Calculated properties

Within r2SCAN, oxygen interstitial near the heterointerface of an amorphous HfO₂ film on amorphous InGaZn₄O₇ (0.3 Å into the amorphous HfO2 from interface 2, bonded to 1 O at charge +2, bonded to 1 Hf + 1 In + 1 Zn at charge -2) (remark: one site in one model; the glass itself may hold the carrier; includes a wider rearrangement of the stack; the defect moves or rebonds away from this site; not converged with the cell's size; its depth differs with its charge; the same calculation in HSE06 missed its lab check) is found to have a transition level above valence band of amorphous InGaZn4O7 (+1/0) of 0.76 eV.
Within optB86b-vdW on r²SCAN geometries, Ta on Al's site in IrAl (Pm-3m) (remark: not checked against measurements; may not be converged with the cell's size) is found to have a solution energy (against bulk Ta and bulk Al) of 1.85 eV.
The reaction Zn(tfac)* + F* → Zn vacancy + ZnF(tfac)(g) (tfac = trifluoroacetylacetonate) at a top Zn atom (originally bonded to 5 F) on ZnF₂ (110) surface (1.65 nm² cell) was studied in RPBE//r²SCAN+rVV10 (remark: not checked against measurements), where its desorption energy of the etch product equals 1.08 eV.
Within HISS, C on Si's site with added H near the interface of nitrided SiO2 on 4H-SiC(11-20) (2.3 Å into the 4H-SiC from interface 1) (remark: one site in one model; shallow levels aren't counted; the passivant doesn't stay bonded at the defect) is found to have a stable charge with the Fermi level at the VBM of 4H-SiC of 1 e and a stable charge with the Fermi level at the CBM of 4H-SiC of -1 e.
the exchange reaction TiH₂I₂(g) + SiH₄(g) → TiH₃I(g) + SiH₃I(g) was studied in ωB97X-D3(BJ), where its reaction entropy at 298 K and 1 bar equals 12.1 J/(mol K) and its zero-point contribution to the reaction enthalpy equals -3.3 kJ/mol.
Vac_O-Vac_O in ordered Hf₀.₅Zr₀.₅O₂ (Pc) (on the O site with 2 Hf + 1 Zr neighbours at a mean 2.11 Å and the O site with 2 Hf + 2 Zr neighbours at a mean 2.19 Å, net spin 0 μB at charge -2 and 1 μB at charge -3) was studied in r2SCAN (remark: one charge is never the lowest (negative U); one charge would lose its carrier to a band; this method missed its lab check), where its transition level above valence band (-2/-3) equals 4.52 eV and its transition level below conduction band (-2/-3) equals -0.05 eV.
gaseous IrHF2 (name: difluorohydridoiridium) was studied in G0W0@ωB97X-D3(BJ)//ωB97X-D3(BJ) (remark: not checked against measurements), where its binding energy of occupied level 13 (counted from the highest, with levels of like energy grouped) equals 17.8 eV, its binding energy of occupied level 14 (counted from the highest, with levels of like energy grouped) equals 18.2 eV, its binding energy of occupied level 15 (counted from the highest, with levels of like energy grouped) equals 36.3 eV and its binding energy of occupied level 16 (counted from the highest, with levels of like energy grouped) equals 37.1 eV.
Within rev-vdW-DF2, the band of the Si-O stretch of O bonded to two Al and Si (one mode per cell) at the reacting site before the step O-H* + O-SiMe2(NMe2)* → (O)2SiMe2* + HNMe2 (earlier: SiMe2(NMe2)2 binds at O-H and loses NMe2 as HNMe2) on hydroxylated α-Al₂O₃(0001) with a bridging OH density of 15.3 nm⁻² (1.4 nm² cell) (remark: such values missed their lab check in r2SCAN+rVV10) is found to have a harmonic wavenumber of 887 cm-1.
Within r²SCAN ΔSCF on r²SCAN+rVV10 geometries, an N atom (in C4H12HfN2; bonded to 2 C and Hf) of the adsorbed product of the step O-H* + O-Hf(NMe2)3* → (O)2Hf(NMe2)2* + HNMe2 (earlier: Hf(NMe2)4 binds at O-H and loses NMe2 as HNMe2) on hydroxylated monoclinic HfO2(001), with 7.6 bridging OH per nm² (coverage 0.95 per nm²) (remark: its lab check passed, but had no case like this; the product may have lower forms) is found to have a core-level N 1s binding energy (from the vacuum level of the adsorbate-free surface, calibrated to one measured line) of 402.91 eV.
Within r²SCAN+rVV10, a free-standing (010) film of 12 cation layers cut from β (C2/m) Ga2O3 (indexed on a 12.2 × 3.0 × 5.8 Å cell, bare) (remark: not checked against measurements) is found to have a surface stress along the cell's 5.81 Å edge (positive if tensile) of -0.31 N/m, a surface stress perpendicular to the cell's 5.81 Å edge (positive if tensile) of 2.44 N/m and a magnitude of the shear surface stress along the cell's 5.81 Å edge of 0.51 N/m.
Within rev-vdW-DF2, scission of surface-bound HCOOH into surface-bound HCO and OH on Mo(110) predosed with I to 5.3 atoms/nm² (1.12 nm² cell) (remark: this method missed its lab check on clean surfaces' barriers; the layer rearranges into a higher form than its reference, and a lower one may exist; any barrier to entering the layer is left out) is found to have an energy of the transition state relative to the gas-phase reactant of -0.57 eV.
the reactant complex of the gas-phase protolysis Pt(CH3)2(cod) + CH3CH(CH3)OH → Pt(CH3CH(CH3)O)(CH3)(cod) + CH4 (singlet; cod: 1,5-cyclooctadiene) was studied in ωB97M-V//ωB97X-D3(BJ) (remark: not checked against measurements), where its enthalpy at 298 K relative to the separated reactants equals -30.6 kJ/mol.
An O atom (bonded to 1 In and 3 Zn; 3.96 Å from the defect) at interstitial H (charge -1; as a hydroxyl; nearest metals Zn at 2.3 Å, Zn at 2.4 Å, Zn at 2.5 Å, Zn at 2.5 Å and Zn at 2.5 Å) in amorphous In-Zn oxide (In:Zn = 1:3) was studied in r2SCAN (remark: such values missed their lab check; a learned potential made the glass; it may ionize in a larger cell; metals trap two of the electrons, and in HSE06 such forms are almost never as stable as charge +1), where its quadrupole coupling C_Q of ¹⁷O equals -2.51 MHz and its field-gradient asymmetry η equals 0.36.
SiGe cluster model GeH₂(SiH₃)-H undergoing Ge-H oxidation by H₂SO₅ in water (3 further explicit waters, etchant at 1 mol/L, its parts already together, one-step oxidation) was studied in ωB97M-V/SMD//B3LYP-D4 (remark: this method missed its lab check; the change with temperature is unreliable; B3LYP-D4 and ωB97M-V disagree, so the saddle may be misplaced; probably too high, as this functional overestimates saddles with a long O-O bond; ωB97M-V's barriers for Ge and SiGe are far above those from measured etch rates), where its Gibbs energy barrier at 80 °C (largest rise from the reactants or any minimum reached first) equals 142.2 kJ/mol, its log10 of the Eyring rate per bond in s⁻¹ (80 °C, 1 mol/L of preassociated etchant) equals -8.2, its Gibbs energy barrier at 130 °C (largest rise from the reactants or any minimum reached first) equals 150.2 kJ/mol and its log10 of the Eyring rate per bond in s⁻¹ (130 °C, 1 mol/L of preassociated etchant) equals -6.5.
Within harmonic transition-state theory on optB88-vdW//rev-vdW-DF2, Me-amd* + SiI₂* formation from SiI₂N(C(CH₃)(NCH₃))(CH₃)* on (110)-oriented, Co/Si-terminated CoSi₂ (Me-amd: N,N'-dimethylacetamidinate) (remark: the same calculation in rev-vdW-DF2 missed its lab check on barriers; an adsorbate has partly split) is found to have a log10 of the backward rate constant in s⁻¹ (300 °C, per site at unit coverages) of 6.4.
Within r2SCAN, N replacing B at a full screw dislocation in BN (F4̄3m) (Burgers vector 1/2⟨110⟩, line along ⟨110⟩, lowest core structure found, one defect per 10.2 Å of line) (remark: not checked against measurements) is found to have a transition level above the bulk valence band (0/-1, at the core) of 2.27 eV, a transition level above the bulk valence band (-1/-2, at the core) of 3.52 eV, a transition level above the bulk valence band (+2/+1, in the bulk) of 0.82 eV, a transition level above the bulk valence band (+1/0, in the bulk) of 2.37 eV, a transition level above the bulk valence band (0/-1, in the bulk) of 3.98 eV and a transition level above the bulk valence band (-1/-2, in the bulk) of 4.72 eV.